Compound & Functional & Valence offset (film less substrate) [eV] & Conduction offset (film less substrate) [eV] \\
\hline
rhombohedral LaAlO₃(112̄0)/tetragonal CaMoO₄(001) stack, lattice match 2 & r2SCAN+rVV10 with HSE06 band edges & 1.40 & 1.82 \\
tetragonal BiOI(001)/tetragonal SrWO₄(001) stack & r2SCAN+rVV10 with HSE06 band edges & 1.21 & -2.73 \\
P31c Si3N4(10-10) on Pnma LaFeO3(100) & r2SCAN+rVV10 with HSE06 band edges & 1.22 & 3.71 \\
C2/c SrSiO3(10-1) on Fm-3m GeTe(111) & r2SCAN+rVV10 with HSE06 band edges & -4.34 & 1.84 \\